Computed values

Task: estimate the r2SCAN meta-GGA result for Ca7Sb3O2 (I4/mmm).
Answer: density of states at the Fermi energy 0.30 per eV per atom

Q: What does HSE06 hybrid DFT give for KCoCl3 (P63/mmc)?
A: The maximum absolute local magnetic moment on Co (atomic-sphere integration) is 2.67 Bohr magnetons.